First-principles data

r²SCAN+rVV10//rev-vdW-DF2 run on the reaction TiCl4* + AlI2* → AlClI2* + TiCl3* on Al-terminated γ-TiAl(110) (remark: this method puts whole depositions too far uphill; the energy of spin polarization is rev-vdW-DF2's; the slab's lower magnetic state isn't used) finished: reaction energy for separately adsorbed reactants and products = 0.44 eV
PBEsol + transition-state theory with an assumed prefactor run on Zr adatom on the Al/Zr-terminated L1_2-Al₃Zr(100) surface, ideal cut, lowest-energy termination (remark: the same calculation in r2SCAN missed its lab check on pure metals' adatoms; no saddle was resolved above the path's highest minimum; the saddle point is unconfirmed; uses lower magnetic states in which it wasn't relaxed) finished: decimal logarithm of the defect diffusivity in cm²/s at 300 °C = -9.4, log10 [δ_sD_s (cm³/s)], 100 °C, stoichiometric compound = -57.1, log10 [δ_sD_s (cm³/s)], 300 °C, stoichiometric compound = -40.5, log10 [δ_sD_s (cm³/s)], 400 °C, stoichiometric compound = -35.9
PBEsol ΔSCF on HSE06 geometries run on SiO2 on Si(001) (model 2), O atom (bonded to 2 Si at 1.63 to 1.65 Å with an angle of 157°; 4.6 Å from the defect's centre; 0.5 Å into the amorphous SiO2 from the interface) at a regular Si-Si bond with added 2 F (charge 0; 1.1 Å into the Si from the interface) in a stack (remark: atoms' shifts narrowly missed their lab check; one small model of the interface) finished: EB − ⟨EB⟩ for O 1s (average taken inside the amorphous SiO₂ without the defect) = -0.91 eV, O 1s initial-state shift with respect to the average binding energy in the interior of the amorphous SiO₂ without the defect = 0.08 eV, O 1s CLS, screening part (ref. mean line inside defect-free a-SiO₂) = -0.99 eV
DD-PBE0 on HSE06 geometries run on low quartz (silicon(IV) oxide), N–F complex (N_O–Fᵢ), charge +1, spin 1/2, about C1 symmetry, nucleus: Si with 3 O at 1.58 Å and 1 N at 1.84 Å, 1.84 Å from the atom with the most spin (remark: the isotropic part lacks core polarization) finished: isotropic HFCC of ²⁹Si = 27.7 MHz, b(²⁹Si) (A∥ = a + 2b) = 0.43 MHz
ωB97M-V//ωB97X-D3(BJ) run on the gas-phase dissociation VH⁻ → V + H⁻ (remark: not checked against measurements; a ground state's spin is unsure) finished: 0 K dissociation energy = 2.29 eV
PBEsol ΔSCF on r²SCAN geometries run on α-gallium mononitride, Sb-on-Ga substitution, charge +2, atom: Ga with 4 N at 1.92 to 2.01 Å, 3.3 Å from the defect (remark: such values missed their lab check, which had only other elements) finished: ΔEB(Ga 2p) relative to the perfect crystal = 0.89 eV
DFT-r2SCAN run on an O vacancy holding one H in amorphous Ga-Zn oxide (Ga:Zn = 1:1), charge -1, with H bonded to Ga at 1.54 Å, and 2.71 Å from the nearest O (remark: a learned potential made the glass; this method's wavenumbers just missed their lab check) finished: maximum harmonic vibrational wavenumber of H = 1953 1/cm, net charge on H by Bader partitioning = -0.40 e
RPBE-D3//r²SCAN+rVV10 run on HF adsorbate on a clean bixbyite In₂O₃(111) slab, coverage 0.56 per nm², reacted: split into F (on In) and H (on O), 1 F-H bond opened (remark: not checked against measurements; other products may be lower) finished: reactive adsorption energy from the gas (negative if exothermic) = -1.70 eV
transition-state theory on rev-vdW-DF2//r²SCAN+rVV10 run on chlorine-covered silicon (001) 2×1 surface, reaction GeH4(g) + Cl* → GeH3* + HCl(g) (exchange with a surface group; the two bonds swap partners) at a surface Ge atom next to Ge, 2.36 nm² cell (remark: not checked against measurements) finished: log10(rate/s⁻¹) per free site from the gas at 1 Torr, 400 °C = -6.7, log10(rate/s⁻¹) per free site from the gas at 1 Torr, 600 °C = -4.4, log10(rate/s⁻¹) per free site from the gas at 1 Torr, 800 °C = -2.9, log10(rate/s⁻¹) per free site from the gas at 1 Torr, 1000 °C = -1.9
rev-vdW-DF2//r²SCAN+rVV10 run on W(110) (clean surface), reaction TaCl5 → TaCl4* + Cl* at a full inhibitor layer of (dimethylamino)trimethylsilane (bound by SiMe3(NMe2) → SiC5H14N* + ½ H2; 2.0 per nm²), 1.48 nm² cell (remark: not checked against measurements; the inhibitors move aside, over an unknown barrier) finished: reaction energy before product desorption, relative to the separated reactants = -3.00 eV
binary-encounter-Bethe (BEB) theory on Hartree-Fock orbitals with an ωB97M-V threshold run on gaseous Hf(NHMe)(OMe)3, name: trimethoxo(methylamido)hafnium (remark: not checked against measurements; Hartree-Fock's electronic state may differ from DFT's) finished: peak value of the total electron ionisation cross-section Q_ion = 21.9 Å², position of the maximum in the electron ionisation cross-section = 83 eV
transition-state theory on rev-vdW-DF2//r²SCAN+rVV10 run on amorphous Si2N2O with 1.7 NH2, 3.4 OH and 3.4 NH per nm², reaction O-H* + Hf(NEtMe)4 → O-Hf(NEtMe)3* + HNEtMe (Hf(NEtMe)4 = tetrakis(ethylmethylamido)hafnium), 1.18 nm² cell, gas at 10 Pa (remark: this method missed its lab check on sticking probabilities; an upper limit; its edge-sharing tetrahedra may be unusually reactive; no saddle was found; one patch of a glass that a learned potential made; the slab has a lower form) finished: log10 of the reactive sticking coefficient at 250 °C = 0.0